DFT results

When a Ga atom (with a share of the trapped electrons; neighbours O at 1.87, 1.93 and 2.06 Å; nearest metal In at 2.85 Å; 1.55 Å from the defect) at an O vacancy (charge 0; the missing O was bonded to 2 In, 1 Ga and 1 Zn; nearest metals Ga at 1.5 Å, Zn at 2.2 Å, In at 2.3 Å, In at 2.8 Å and Ga at 3.3 Å) in amorphous InGaZnO4 (cooled at 270 K/ps) is calculated with DFT-r2SCAN (remark: a learned potential made the glass), the gain of s electrons in the atom's sphere (relative to the same atom without the defect) is 0.11.